Task: estimate the r²SCAN+rVV10 with HSE06 band edges result for the trigonal BaMg2P2(10-11)/tetragonal AgGaSe2(110) interface.
Answer: valence band offset ΔEv (positive if lower in AgGaSe2) 0.441 eV and conduction band offset ΔEc (positive if lower in AgGaSe2) 0.808 eV

Q: What does r²SCAN+rVV10 with HSE06 band edges give for the cubic KZnF3(100)/cubic KMgF3(100) interface?
A: The valence band offset ΔEv (positive if lower in KMgF3) is 1.34 eV and the conduction band offset ΔEc (positive if lower in KMgF3) is -2.08 eV.

Task: estimate the r²SCAN+rVV10 with HSE06 band edges result for I4/mmm Ba2ZrO4(001) on Pnma Sb2Se3(101).
Answer: valence band offset ΔEv (positive if lower in Sb2Se3) 0.439 eV and conduction band offset ΔEc (positive if lower in Sb2Se3) 3.71 eV

Task: estimate the r²SCAN+rVV10 with HSE06 band edges result for the cubic CaTe(100)/monoclinic HfZrO4(001) [ferroelectric hafnia (100)] interface.
Answer: valence band offset ΔEv (positive if lower in HfZrO4) 3.73 eV and conduction band offset ΔEc (positive if lower in HfZrO4) 0.0393 eV

Q: What does r²SCAN+rVV10 with HSE06 band edges give for the tetragonal ZnGeP2(110)/tetragonal CuInS2(110) interface?
A: The valence band offset ΔEv (positive if lower in CuInS2) is 0.195 eV and the conduction band offset ΔEc (positive if lower in CuInS2) is 0.874 eV.

Q: What does r²SCAN+rVV10 with HSE06 band edges give for P42/mnm TiO2(101) on I41/a BaMoO4(101)?
A: The valence band offset ΔEv (positive if lower in BaMoO4) is 1.37 eV and the conduction band offset ΔEc (positive if lower in BaMoO4) is -0.779 eV.

Task: estimate the r²SCAN+rVV10 with HSE06 band edges result for P63/m PrBr3(10-10) on P-3m1 CaMg2N2(0001) (remark: 4f levels left out).
Answer: valence band offset ΔEv (positive if lower in CaMg2N2) -3.52 eV and conduction band offset ΔEc (positive if lower in CaMg2N2) -2.52 eV

Q: What does r²SCAN+rVV10 with HSE06 band edges give for the cubic ErAuSn(100)/cubic Ge(100) interface, fit 2 (remark: 4f levels left out)?
A: The valence band offset ΔEv (positive if lower in Ge) is 0.116 eV and the conduction band offset ΔEc (positive if lower in Ge) is -0.528 eV.